First-principles data

Calculations on HfSe4 in P4/mcc with r2SCAN+SOC yield an E_f of -0.85 eV per atom. With r2SCAN+D3(BJ), we obtain for Ca5MgTe6 in C2/m (remark: doubtful: it includes the strain energy of another functional's geometry) an E_f of -1.76 eV per atom. Calculations on Ba4CaZn in P4/mmm with HSE06 hybrid DFT (remark: doubtful: it includes the strain energy of another functional's geometry) yield an E_f of -0.04 eV per atom. With SevenNet-0 (machine-learned potential), we obtain for orthorhombic BiZn2Sr2AsF2 in Imma an E_f of -1.74 eV per atom. Calculations on trigonal Sn2NiPd in P-3m1 with MACE-MPA-0 (machine-learned potential) yield an E_f of -0.37 eV per atom. Calculations on tetragonal Al4Co5W in P4/mmm with DFT (PBEsol) yield an E_f of -0.49 eV per atom. With DFT (PBEsol), we obtain for tetragonal NiTiBaAs2 in I-4m2 an E_f of -0.94 eV per atom. With MACE-MPA-0 (machine-learned potential), we obtain for trigonal Al4P2AsSb in P3m1 an E_f of -0.43 eV per atom. Calculations on monoclinic SnCoHf2 in P21/m with PET-OMat-S (machine-learned potential) yield an E_f of -0.38 eV per atom. With HSE06 hybrid DFT, we obtain for orthorhombic NiMgO3 in Pnma (remark: doubtful: it includes the strain energy of another functional's geometry) an E_f of -1.44 eV per atom. With HSE06 hybrid DFT, we obtain for RbSbO2 in C2/c an E_f of -1.48 eV per atom. With MS-PBEl, we obtain for tetragonal NiCoMo2Ti4 in I4/mmm an E_f of -0.25 eV per atom. With GAM, we obtain for monoclinic Al2Cu2SeTe3 in C2 an E_f of -0.04 eV per atom. With r2SCAN meta-GGA, we obtain for NdScO3 in Pnma (remark: doubtful: it includes the strain energy of another functional's geometry) an E_f of -3.84 eV per atom. Calculations on P2Se3 in P21/c with rev-vdW-DF2 (remark: doubtful: it relaxed to a cell whose proportions differ from the given one's by over 8%) yield an E_f of -0.03 eV per atom. Calculations on tetragonal ZnMgSiGeP4 in I-4 with PET-OMat-S (machine-learned potential) yield an E_f of -0.31 eV per atom.